Simulation summary

## clean (110) facet of RuAl, ordered monolayer of the sulfonic acid C4H10O3S (R-SO3H → RSO3* + ½ H2, R = butyl), 3.99 molecules per square nanometre, with 1 in the computational cell
rev-vdW-DF2 results
remark: this kind of calculation missed its lab check; r2SCAN+rVV10's magnetism here may be an artefact
height of the monolayer's topmost atom above that of the uncoated surface, excluding hydrogen atoms: 7.2 Å

## clean (100) facet of TiN, ordered monolayer of the sulfonic acid C6H6O3S (R-SO3H → RSO3* + ½ H2, R = phenyl), 3.2 molecules per square nanometre, with 2 in the computational cell
rev-vdW-DF2 results
remark: this kind of calculation missed its lab check
height of the monolayer's topmost atom above that of the uncoated surface, excluding hydrogen atoms: 6.0 Å

## bare rutile TiO2(110), ordered monolayer of the sulfonic acid C18H38O3S (R-SO3H → RSO3* + H*, R = octadecyl, H* on a surface anion), 5.23 molecules per nm², 2 per cell
rev-vdW-DF2 results
remark: this kind of calculation missed its lab check; sensitive to the slab's thickness; not every molecule is bonded to the surface; protons moved, so the layer isn't quite the equation's product
height of the monolayer's topmost atom above that of the uncoated surface, excluding hydrogen atoms: 23.4 Å

## Ta(110) (clean surface), ordered monolayer of the amine C12H27N (R-NH2 → RNH2*, R = dodecyl), 3.72 molecules per square nanometre, with 2 in the computational cell
rev-vdW-DF2 results
remark: this kind of calculation missed its lab check
height of the monolayer's topmost atom above that of the uncoated surface, excluding hydrogen atoms: 12.3 Å

## clean (100) facet of MgO, ordered monolayer of the phosphonic acid C12H27O3P (R-PO(OH)2 → RPO3H* + H*, R = dodecyl, H* on a surface anion), 4.55 molecules per square nanometre, with 2 in the computational cell
rev-vdW-DF2 results
remark: this kind of calculation missed its lab check; protons moved, so the layer isn't quite the equation's product; the molecules pull a cation off the surface, and may etch it
height of the monolayer's topmost atom above that of the uncoated surface, excluding hydrogen atoms: 15.3 Å

## Co(0001) (clean surface), ordered monolayer of the phosphonic acid C11H26NO3P (R-PO(OH)2 → RPO3H* + ½ H2, R = 11-aminoundecyl), 3.17 molecules per square nanometre, with 1 in the computational cell
rev-vdW-DF2 results
remark: this kind of calculation missed its lab check
height of the monolayer's topmost atom above that of the uncoated surface, excluding hydrogen atoms: 11.0 Å

## Ni(111) (clean surface), ordered monolayer of the phosphonic acid C8H19O3P (R-PO(OH)2 → RPO3H* + ½ H2, R = octyl), 3.21 molecules per square nanometre, with 1 in the computational cell
rev-vdW-DF2 results
remark: this kind of calculation missed its lab check
height of the monolayer's topmost atom above that of the uncoated surface, excluding hydrogen atoms: 9.1 Å

## bare wurtzite ZnO(10-10), ordered monolayer of the amine C6H7N (R-NH2 → RNH2*, R = phenyl), 3.98 molecules per nm², 2 per cell
rev-vdW-DF2 results
remark: this kind of calculation missed its lab check
height of the monolayer's topmost atom above that of the uncoated surface, excluding hydrogen atoms: 5.0 Å